First-principles data

bare amorphous InGaZnO4, O atom (in ClMoO2; bonded to Mo, and to Ga of the surface) of reacted MoO2Cl2 (split into ClMoO2 (on Ga and O) and Cl (on Zn)), coverage 0.86 per nm²
functional: PBEsol ΔSCF on r²SCAN+rVV10 geometries
remark: not checked against measurements; one small patch, and a learned potential made the glass; other products may be lower
O 1s core-level shift with respect to Mo-bound O in gaseous MoO2Cl2: -0.46 eV

gas-phase reaction [InCl2(OEt)]2 → 2 InCl2(OEt)
functional: ωB97M(2)//PBE0-D3(BJ)
remark: not checked against measurements
dissociation enthalpy at 298 K: 247.9 kJ mol⁻¹